First-principles data

Compound & Space group & Functional & Mean density of states in a window of roughly ±0.4 eV centred on EF [states/eV per atom] & Spin polarization P close to the Fermi level [%] & max. atomic spin moment ms [Bohr magnetons] \\
\hline
trigonal W2V2S5Te3 & P3m1, #156 & BEEF-vdW & 0.372 & -20.59 & 0.965 \\